Simulation summary

Crystal & Space group & Case & Functional & Remark & Result \\
\hline
CH$_{3}$CH$_{2}$I* → CH$_{3}$CHI* + H* on ethylbenzene-precovered Mo(110) (1.7 molecules/nm²) & - & 1.75 nm² cell, PhEt: ethylbenzene & r2SCAN+rVV10//rev-vdW-DF2 & the same calculation in rev-vdW-DF2 missed its lab check on clean surfaces' barriers; the barrier may be far too high, as the path may not begin at the reactant's lowest pose; the layer rearranges into a higher form than its reference, and a lower one may exist; the search may have missed a lower arrangement of the layer; the path may rise further; only an estimate, as no saddle converged; further bonds break past the saddle; the top lies below the separated reactants or products & transition-state energy relative to the adsorbed reactant 0.52 eV \\
isolated Mn adatom at the B-type step (triangular microfacet) on Ru(0001) & - & - & RPBE & the same calculation in r2SCAN+rVV10 missed its lab check on metal adatoms & adsorption energy at the step foot, relative to the free atom (negative = bound) -3.432 eV \\
SiClF$_{3}$* dissociation to SiF$_{3}$* and Cl* on NiSi(010) with mixed Ni/Si termination (indexed with b < a < c) & - & - & harmonic transition-state theory on optB88-vdW//rev-vdW-DF2 & the same calculation in rev-vdW-DF2 missed its lab check on barriers & log10 k$_{fwd}$ (s⁻¹) at 200 °C 7.3; log10 k$_{fwd}$ (s⁻¹) at 300 °C 8.1; log10 k$_{fwd}$ (s⁻¹) at 400 °C 8.7; base-10 logarithm of the per-site reverse rate constant in s⁻¹ at 300 °C and unit coverages 0.0; log10 of the reaction probability per incident gas molecule at 300 °C -4.9 \\
gas-phase dissociation AsMe2(tBu)⁺ → AsMe2⁺ + tBu & - & - & ωB97M-V//ωB97X-D3(BJ) & not checked against measurements & fragmentation energy at 0 K 2.55 eV \\
gaseous RuCl3F & - & - & ωB97M-V//ωB97X-D3(BJ) & a ground state's spin is unsure & ΔE(singlet → triplet) 20.1 kJ mol⁻¹; energy of the quintet relative to the singlet 15.4 kJ/mol \\
monoclinic HfO2 & P21/c & Mg on Hf's site next to Zr on Hf's site, charge 0 & DFT-r2SCAN & such values missed their lab check & initial-state ΔBE(O 1s) vs. defect-free crystal (single atom at r = 1.2 Å from defect center) -0.42 eV; initial-state ΔBE(O 1s) vs. defect-free crystal (single atom at r = 1.5 Å from defect center) 2.36 eV; initial-state ΔBE(O 1s) vs. defect-free crystal (single atom at r = 2.1 Å from defect center) 2.00 eV; initial-state ΔBE(O 1s) vs. defect-free crystal (single atom at r = 2.4 Å from defect center) 0.10 eV; initial-state ΔBE(O 1s) vs. defect-free crystal (single atom at r = 2.6 Å from defect center) -0.31 eV; initial-state ΔBE(O 1s) vs. defect-free crystal (single atom at r = 2.8 Å from defect center) 0.01 eV \\
Ge–Si bond oxidation in Ge(SiH$_{3}$)(OH)$_{2}$-SiH$_{3}$ (SiGe cluster model) by aqueous H$_{2}$O$_{2}$ & - & 6 more waters included explicitly, 1 mol dm⁻³ etchant, oxidation proceeds stepwise & r2SCAN-D4/SMD//B3LYP-D4 & this method missed its lab check; in ωB97M-V/SMD it lies below a neighboring minimum, so is no barrier from that side & ΔG$_{TS1}$ vs. isolated reactants (Si–O bond making plus 2 H transfers, T = 25 °C) 57.3 kJ mol⁻¹; Gibbs free energy change from the isolated reactants to the second transition state (hydrogen transfer) at 25 °C 61.2 kJ mol⁻¹ \\
β-Ga2O3 & C2/m & Hf on Ga's site next to Li on Ga's site, in its lowest form at each charge & DD-r2SCAN & not checked against measurements & defect relaxation volume for q = 0 10.7 Å3 \\
α-cristobalite SiO2(101) with 4.9 single silanols per nm² & - & band of the Si-O stretch of OH bonded to Si (2 modes per cell) at the reacting site after the step O-MoCl4* + H2O → O-MoCl3(OH)* + HCl (earlier: MoCl5 binds at O-H and loses Cl as HCl), 1.6 nm² cell & r2SCAN+rVV10 & the product may have lower forms & ⟨d⟩ of the stretching bonds 1.631 angstrom; Cartesian spring constant between the bonded atoms along the internuclear axis 25.5 eV/Å²; weight of the assigned motion in the band 70 % \\
zinc-blende CdTe & F-43m & Ti on Cd's site, in its lowest form at each charge & DFT-r2SCAN & not checked against measurements & defect relaxation volume for q = 0 -2.6 Å3; dE_f/dε for biaxial strain in the (001) plane, tension positive, q = 0 4 meV/%; strain coefficient of the formation energy for uniaxial stress along [110], tension positive, charge state q = 0 2 meV/% \\
gaseous Pt(CO)3(PMe3) & - & name: tricarbonyl(trimethylphosphine)platinum & B2GP-PLYP-D3(BJ)//ωB97X-D3(BJ) & not checked against measurements & ionization energy without geometry relaxation 7.81 eV; adiabatic IE 7.27 eV; adiabatic electron affinity (anion is a weakly bound complex of fragments) 0.25 eV; vertical electron detachment energy of the weakly bound anionic fragment complex 1.54 eV \\
Zn on Hf's site in amorphous Hf41Si11N48 & - & mean over sites & PBEsol on r2SCAN geometries & not checked against measurements; a learned potential made the glass; only 2 sites gave a value; sites were chosen for an easy hop of the host's atom & E$_{m}$ (hop into adjacent Hf vacancy) 0.25 eV \\